Calculated properties

## vacancy-ordered double perovskite cesium hexachloroplatinate
WC results
electron effective mass: 0.86 m_e

## triclinic BiLi$_2$AsCl$_{12}$ (P$\bar{1}$, #2)
GGA-PBE results
remark: doubtful
hole effective mass (harmonic mean over directions): 5.455 m_e

## hexagonal Mo$_2$WN$_3$ (P6$_3$/mmc, #194), (0001) biaxial strain, ε = -0.8%
PET-OMat-S (machine-learned potential) results
energy relative to the unstrained structure: 2.678 meV/atom
average in-plane stress (σ$_{xx}$ + σ$_{yy}$)/2 (tensile > 0): -5.413 GPa

## FeCoB2 (P21/m), -0.75% uniaxial strain along [010]
GGA-PBE results
a: 3.968 Å
lattice parameter b: 2.986 Å
c: 5.292 Å
crystallographic density D$_x$: 7.225 g/cm^3
average nearest-neighbor distance: 1.957 Å
shortest B–neighbor distance in the first coordination shell: 1.801 Å